| formula | symmetry | system | method | remark | result |
|---|---|---|---|---|---|
| HfPd | Pmma | - | vdW-DF-cx | - | DOS within ~0.2 eV of E_F 0.981 states/eV per atom; Fermi-surface average of v_F 4.024 10⁵ m/s |
| Pt₇Ag | Fm3̄m, No. 225 | on the lattice of Pt7Ni | r²SCAN | doubtful | DOS within ~0.2 eV of E_F 1.223 states/eV per atom |
| Al4PNSb2 | Amm2 | - | r²SCAN | - | DOS within ~0.2 eV of E_F 0.201 states/eV per atom |
| HfTi₂Ga | P4/mmm, No. 123 | - | optB88-vdW | - | DOS within ~0.2 eV of E_F 0.934 states/eV per atom |
| Hf₂Cr₃Mn | R3̄m, No. 166 | +3.6% uniaxial strain along [11-20], other dimensions held | r²SCAN+rVV10 | - | DOS within ~0.2 eV of E_F 0.589 states/eV per atom; strain energy 17.55 meV atom⁻¹; axial stress under uniaxial loading (tensile positive) 10.61 GPa |
| MgIn₃ | Pm3̄m, No. 221 | - | PBEsol | - | DOS within ~0.2 eV of E_F 0.390 states/eV per atom; Fermi-surface average of v_F 12.69 10⁵ m/s; Hill-averaged shear modulus G_H 9.55 GPa; Hill-averaged Young's modulus 26.79 GPa; elastic tensor component C11 55.67 GPa; elastic tensor component C12 41.00 GPa |
| Ru₇Rh | Fmm2, No. 42 | - | LDA | - | DOS within ~0.2 eV of E_F 0.777 states/eV per atom |
| ruthenium monoboride | Immm, No. 71 | - | PBEsol | - | DOS within ~0.2 eV of E_F 0.295 states/eV per atom; Fermi-surface average of v_F 6.373 10⁵ m/s; orientationally averaged unscreened plasma frequency 5.812 eV; orientation-averaged ρλ product 9.976 10⁻¹⁶ Ω m² |
| T′-phase lanthanum cuprate | - | +3% biaxial strain in the (110) plane | r²SCAN+D4 | - | DOS within ~0.2 eV of E_F 0.108 states/eV per atom; strain energy 22.44 meV atom⁻¹; mean in-plane normal stress in the tension-positive convention 8.061 GPa |
| TaVGa | Imma, No. 74 | -0.5% biaxial strain in the (100) plane | optB88-vdW | - | DOS within ~0.2 eV of E_F 0.736 states/eV per atom |
| TaHfS3Se | P3m1 | on the lattice of VHfS3Se | MGGAC | - | DOS within ~0.2 eV of E_F 0.387 states/eV per atom |
| HfMoWC₂ | R3m, No. 160 | - | HSE06 | - | DOS within ~0.2 eV of E_F 0.470 states/eV per atom |
| Zr2GaS4 | P2/m | - | optB86b-vdW | - | DOS within ~0.2 eV of E_F 0.336 states/eV per atom |
| Sc3Pt2Al | Immm | -1% biaxial strain in the (001) plane | r²SCAN+SOC | - | DOS within ~0.2 eV of E_F 0.549 states/eV per atom; strain energy 1.893 meV atom⁻¹; mean in-plane normal stress in the tension-positive convention -1.645 GPa |
| Ga₂Al₂N₃As | Pmm2, No. 25 | - | HSE06 | - | DOS within ~0.2 eV of E_F 0.054 states/eV per atom |
| Ni3In | P63/mmc | - | AM05 | - | DOS within ~0.2 eV of E_F 1.175 states/eV per atom; electron spin polarization in an energy window around E_F -34.63 %; maximum spin magnetic moment on a single atom 0.161 μB |